First-principles data

r2SCAN+rVV10 run on amorphous GeS2, one Ne atom, at one cell's lowest site, centred 3.33 Å from the nearest atom of the undisturbed glass, closest contact Ne to S 3.34 Å, at rest (remark: a learned potential made the glass) finished: rigid-host harmonic ω_max of the guest = 70 1/cm, rigid-host harmonic frequency ω of guest mode 2 (in descending order of frequency) = 30 1/cm, 3rd highest guest harmonic frequency in the frozen-host approximation = 30 1/cm